Simulation summary

Compound  Space group  Method  Result
monoclinic F₆Li₃Tl  No. 14  r2SCAN+rVV10  density-of-states mass of the electrons 0.89 mₑ; density-of-states mass of the holes 21.52 mₑ; electrons' least distance to the next band, among the states near their edge 0.89 eV; electron mass in the lightest direction 0.90 mₑ; electron mass in the heaviest direction 0.93 mₑ; distance from the electrons' edge to the other spin's 0.00 eV
monoclinic GeNa₂Se₃  No. 14  r2SCAN+rVV10, without spin-orbit coupling, at 300 K  density-of-states mass of the electrons 0.42 mₑ; density-of-states mass of the holes 1.06 mₑ
rutile ZnF2  P42/mnm  r2SCAN+rVV10  density-of-states mass of the electrons 0.45 mₑ; density-of-states mass of the holes 3.96 mₑ; electron mass in the lightest direction 0.43 mₑ; electron mass in the heaviest direction 0.47 mₑ; distance from the electrons' edge to the other spin's 0.00 eV; holes' least distance to the next band, among the states near their edge 0.00 eV
monoclinic BInLi₂S₄  No. 7  a calculation of effective masses (r2SCAN on HSE06's structure, without spin-orbit coupling)  density-of-states mass of the electrons 0.80 mₑ; density-of-states mass of the holes 1.50 mₑ; mean hole mass 1.24 mₑ; electrons' least distance to the next band, among the states near their edge 0.22 eV; electron mass in the lightest direction 0.59 mₑ; electron mass in the heaviest direction 0.95 mₑ
Cs3AuI2  P-3m1  r2SCAN+rVV10  density-of-states mass of the electrons 0.54 mₑ; density-of-states mass of the holes 7.58 mₑ; electrons' least distance to the next band, among the states near their edge 0.31 eV; electron mass in the lightest direction 0.30 mₑ; electron mass in the heaviest direction 0.85 mₑ; distance from the electrons' edge to the other spin's 0.00 eV
orthorhombic CdSSeZn  No. 16  r2SCAN, without spin-orbit coupling, at 300 K  density-of-states mass of the electrons 0.14 mₑ; density-of-states mass of the holes 0.84 mₑ
triclinic AlB₃Be₆Ga₈N₂₄Si₆  No. 1  a calculation of effective masses (r2SCAN on HSE06's structure, without spin-orbit coupling)  density-of-states mass of the electrons 0.43 mₑ; density-of-states mass of the holes 2.58 mₑ; mean hole mass 2.55 mₑ; electrons' least distance to the next band, among the states near their edge 0.38 eV; electron mass in the lightest direction 0.41 mₑ; electron mass in the heaviest direction 0.49 mₑ
monoclinic AlLiN₄Si₂  No. 7  a calculation of effective masses (r2SCAN on HSE06's structure, without spin-orbit coupling)  density-of-states mass of the electrons 0.42 mₑ; density-of-states mass of the holes 1.92 mₑ; mean hole mass 1.64 mₑ; electrons' least distance to the next band, among the states near their edge 0.65 eV; electron mass in the lightest direction 0.38 mₑ; electron mass in the heaviest direction 0.48 mₑ